Computed values

We ran r2SCAN on orthorhombic La₃Pd₂Ge₃ (Cmcm) and found that its (ρλ)_max (worst transport axis) is 92.9 ×10⁻¹⁶ Ω m².

We ran r2SCAN on hexagonal Sc₂CSb (P6₃/mmc) and found that its shear modulus of elasticity is 62.5 GPa, its elastic modulus is 157 GPa, its Poisson's ratio σ is 0.25, its volumetric mass density is 5.16 g cm⁻³, its inverse volume compressibility is 106 GPa and its universal anisotropy index A^U is 0.03.

When monoclinic C₄H₁₀Cl₂CuN₂O₄ (C2/c) is calculated with r2SCAN+rVV10, the principal component of the electric field gradient at the nitrogen site is -6.77 ×10²¹ V/m², the nitrogen electric field gradient (EFG) asymmetry parameter is 0.43, the magnitude of e²qQ/h at the N site is 3.35 MHz, the highest-frequency N NQR line is 2.87 MHz, the principal component of the electric field gradient at the copper site is -12.4 ×10²¹ V/m² and the copper electric field gradient (EFG) asymmetry parameter is 0.23.

We ran r2SCAN on hexagonal BaMgSn (P6₃/mmc) and found that its Fermi-level density of states g(EF) in the presence of SOC is 0.08 per eV per atom.